orthorhombic Cu₂BCl₆ [Ibam, no. 72] by r2SCAN+U+rVV10 => Vzz(Cu) 10.6 ×10²¹ V/m², asymmetry parameter η of the Cu EFG tensor 0.25, absolute value of the nuclear quadrupole coupling constant of copper 56.1 MHz, max. NQR freq. (Cu) 28.4 MHz, Vzz(B) 0.03 ×10²¹ V/m²
tetragonal La₅Ru₂Ag [I4/mcm, no. 140] by r2SCAN => Vzz(Ru) -3.28 ×10²¹ V/m², asymmetry parameter η of the Ru EFG tensor 0.40, absolute value of the nuclear quadrupole coupling constant of ruthenium 36.5 MHz, max. NQR freq. (Ru) 10.6 MHz, Vzz(Ag) -4.79 ×10²¹ V/m², asymmetry parameter η of the Ag EFG tensor 0.00
tetragonal Sr₅GeSi₂ [I4/mcm, no. 140] by r2SCAN => Vzz(Ge) -0.83 ×10²¹ V/m², asymmetry parameter η of the Ge EFG tensor 0.00, absolute value of the nuclear quadrupole coupling constant of germanium 3.94 MHz, max. NQR freq. (Ge) 0.657 MHz, Vzz(Si) 2.90 ×10²¹ V/m², asymmetry parameter η of the Si EFG tensor 0.10
MnCr2TiO6 [R3] by r2SCAN+U => Vzz(Mn) 4.00 ×10²¹ V/m², asymmetry parameter η of the Mn EFG tensor 0.00, absolute value of the nuclear quadrupole coupling constant of manganese 31.9 MHz, max. NQR freq. (Mn) 9.57 MHz, Vzz(Ti) 3.07 ×10²¹ V/m², asymmetry parameter η of the Ti EFG tensor 0.00